DFT results

molybdenum solute at the Σ7 CSL symmetric tilt boundary (321)[-111] in fcc iridium, most energetically favourable site, 1 impurity atom per 0.83 nm²
functional: r2SCAN
shortest Mo-Ir distance from the solute: 2.59 Å
Bader charge of the Mo solute: 1.22 e
Voronoi volume of the Mo solute: 13.9 Å³